First-principles data

Crystal, Case, Functional, Remark, Initial-state contribution to the O 1s binding energy shift from the average over O atoms in the defect-free film [eV], Initial-state O 1s core-level binding energy shift relative to the same atom in the defect-free structure [eV]
amorphous InGaZnO4, "O atom (bonded to 1 In, 1 Ga and 1 Zn; to 1 In, 1 Ga and 2 Zn without the defect; 2.19 Å from the defect) at an O vacancy (charge +2; the missing O was bonded to 1 In, 1 Ga and 1 Zn; nearest metals Zn at 2.0 Å, Ga at 2.3 Å, In at 2.5 Å, Ga at 3.1 Å and Ga at 3.3 Å)", r2SCAN, "not checked against measurements; a learned potential made the glass; without the cell's charged background, about 0.2 eV higher per unit of positive charge; with the core hole its sign may differ", -0.34, 0.16